DFT results

With r2SCAN with HSE06 band edges, we obtain for Al on Li's site in ferroelectric LiNbO3 (R3c) (remark: further charges may be stable) a zero phonon line (hole capture at charge +1) of 4.41 eV, a relaxation energy (hole capture at charge +1) of 0.76 eV, a mean phonon energy (hole capture at charge +1) of 88 meV, a lower bound on the Huang Rhys factor (hole capture at charge +1) of 8.6, a classical barrier to nonradiative capture (hole capture at charge +1) of 4.41 eV and an emission peak if radiative (hole capture at charge +1) of 3.65 eV.
With r2SCAN+rVV10 with HSE06 band edges, we obtain for In on the Cu site in CuInGeSe4 (No. 82) (remark: further charges may be stable) a zero phonon line (hole capture at charge 0) of 1.00 eV, a relaxation energy (hole capture at charge 0) of 0.43 eV, a mean phonon energy (hole capture at charge 0) of 14 meV, a lower bound on the Huang Rhys factor (hole capture at charge 0) of 30.4, a classical barrier to nonradiative capture (hole capture at charge 0) of 0.19 eV and an emission peak if radiative (hole capture at charge 0) of 0.57 eV.